Simulation summary

1. PuHfH4 (space group P4/mmm): r²SCAN net magnetization 0.00 μB/atom
2. CsNaZn3O4 (space group Cm): HSE06 calculated band gap Eg 3.13 eV
3. ZnMnGa4Se8 (space group P-4): HSE06 calculated band gap Eg 2.62 eV
4. Hf3Zr2Fe2 (space group C2/m): r²SCAN D(EF) with spin-orbit interaction 0.95 per eV per atom, cohesion energy calculated with SO coupling 5.53 eV/atom
5. Ag2NiTi2S6 (space group P-31m): r²SCAN n(S 3p) per atom summed over filled states 4.7, normalized first moment of the occupied S 3p projected density of states about the VBM -3.22 eV
6. La3Rh4Ga2Si2 (space group Immm): r²SCAN Js 0.018 T, spin polarization at the Fermi level -10 %
7. Mn2Pt6B (space group Fm-3m): r²SCAN Im ε_inter at ħω = 0.5 eV 60, Im ε_inter at ħω = 0.75 eV 52, Im ε_inter at ħω = 1 eV 29, Im ε_inter at ħω = 1.25 eV 28, Im ε_inter at ħω = 1.5 eV 36, Im ε_inter at ħω = 2 eV 31
8. SrSn4Se5 (space group Immm), 119Sn Mössbauer parameters: r²SCAN+rVV10 average Mössbauer isomer shift (IS) referenced to CaSnO3 or SnO2 3.77 mm/s